{"compound": "VTi2WO8", "space_group": "Cmmm", "system": "P substituting for O (next to 2 Ti and 1 V), 1 out of 16", "method": "DFT-PBEsol", "remark": "not the ground state", "density of electronic states g(E) within roughly 0.4 eV on either side of the Fermi level [states/eV per atom]": 0.457, "electron spin polarization in an energy window around E_F [%]": 40.20, "total spin moment per cell [μB]": 4.801, "largest on-site spin moment [μB]": 1.705}
{"compound": "Cu6YGe2", "space_group": "P4/mmm", "system": "neutral B interstitial defect, simulation box of 36 atoms", "method": "DFT-HSE06", "density of electronic states g(E) within roughly 0.4 eV on either side of the Fermi level [states/eV per atom]": 0.256}
{"compound": "BaSrPdAg", "space_group": "F-43m", "system": "Cd substituting for Ag, 1 in 8", "method": "MS-B86bl", "density of electronic states g(E) within roughly 0.4 eV on either side of the Fermi level [states/eV per atom]": 0.554}
{"compound": "YAg5Al7", "space_group": "C2", "method": "DFT (LDA)", "density of electronic states g(E) within roughly 0.4 eV on either side of the Fermi level [states/eV per atom]": 0.259}